Formula; Case; Method; Remark; Infrared intensity (per cell, summed over both in-plane directions) [km/mol]
amorphous SiO2 with a surface OH density of 4.1 nm⁻²; "band of the bend of OH bonded to Si (mixed with the motion of the slab's own bonds; Si-O stretch of OH bonded to Si; the 2nd highest in wavenumber of 3 such; one mode per cell) at the reacting site before the step O-H* + Si(nPr)(OMe)3 → O-Si(OMe)3* + C3H8, A_cell = 1.5 nm²"; DFT (PBEsol); "not checked against measurements; one small patch, and a learned potential made the glass; less sure, as it couples to atoms that were held; rough, from few k-points"; 190